1. amorphous SiOCN with 11% H and one added Ir atom, charge +3, Fermi level at mid-gap, mean over cells' lowest sites: DD-PBE0 on r2SCAN geometries (remark: not checked against measurements; the glass is a bond-switching model; charge or spin leaves the guest in some cells) solution energy relative to an isolated Ir atom 2.44 eV
2. the reaction HCHO* → HCO* + H* on Rh(111) precovered with 1.3 hfac per nm², 1.57 nm² cell, hfac: hexafluoroacetylacetonate: harmonic transition-state theory on rev-vdW-DF2 (remark: this method missed its lab check on clean surfaces' barriers; any barrier to entering the layer is left out) log10 of the reactive sticking coefficient at 300 °C, neglecting site blocking by the layer 0.0